AM05+U predicts that CdZn2S3 (P3m1) has an average volume per atom of 20.6 Å³/atom. PBE predicts that Fe$_2$SSe (#11) has an average volume per atom of 15.4 Å³/atom. Stillinger-Weber (force field) gives Zn$_2$Cd$_4$Se$_3$Te$_3$ (#8) (-3.6% uniaxial strain along [010]) an average volume per atom of 28.4 Å³/atom. MACE-MPA-0 (machine-learned potential) predicts that magnesium tin sulfide (MgSn$_3$S$_4$) (#166) has an average volume per atom of 23.4 Å³/atom. r2SCAN gives zirconium tin carbide (ZrSn$_3$C$_4$) (#215) (+1.5% uniaxial strain along [001]) a theoretical minimum direct band gap of 2.351 eV. PBE predicts that zirconium titanium nitride (Zr$_2$Ti$_3$N$_5$) (#12) (+0.75% biaxial strain in the (001) plane) has a density of electronic states g(E) within roughly 0.2 eV on either side of the Fermi level of 0.429 states/eV per atom, an E$_{strain}$ of 1.828 meV per atom and an average in-plane stress (σ$_{xx}$ + σ$_{yy}$)/2 (tensile > 0) of 3.776 GPa. PET-OMat-S (machine-learned potential) gives silver gold antimonide (AgAuSb) (#129) an average volume per atom of 23.8 Å³/atom. PBE+D3(BJ) gives MoVS$_3$Se (#156) (on the lattice of NbMoS3Se) an avg. NN distance r$_{NN}$ of 2.412 Å and an average V-site bond length (6 nearest neighbors) of 2.425 Å. r²SCAN+rVV10 gives yttrium indium gallium nitride (YInGaN$_3$) (#44) a theoretical band gap of 0.92 eV. SevenNet-l3i5 (machine-learned potential) gives lithium tin hydride (Li$_4$SnH$_4$) (#87) (remark: doubtful: it relaxed to a cell whose proportions differ from the given one's by over 8%) an elastic stiffness c44 of 34.80 GPa, a ν (Hill average) of 0.291, a longitudinal wave velocity of the polycrystalline aggregate of 5.132 km/s, a speed of sound (shear waves, polycrystal) of 2.784 km/s and a Debye temperature from elastic wave velocities of 416.4 K. PBE gives hafnium zirconium niobium nitride (Hf$_2$Zr$_2$NbN$_5$) (#160) an enthalpy of formation of -1.55 eV per atom. PBEsol gives W$_2$SnSiO$_8$ (#44) an enthalpy of formation of -1.94 eV per atom.